DFT results

Formula & Space group & System & Method & Remark & ³¹P Fermi contact hyperfine constant [MHz] & ³¹P anisotropic hyperfine coupling constant b (A∥ = a + 2b) [MHz] \\
\hline
tetragonal zirconium silicate (ZrSiO₄) & No. 141 & P-P pair (P_Si–P_Si), charge +1, spin 1/2, about Cs symmetry, nucleus: P with 4 O at 1.52 to 1.55 Å, part of the defect, 3.7 Å from the atom with the most spin & hybrid DFT (HSE06) & this charge is never the stable one; the isotropic part lacks core polarization & 1.50 & 2.66 \\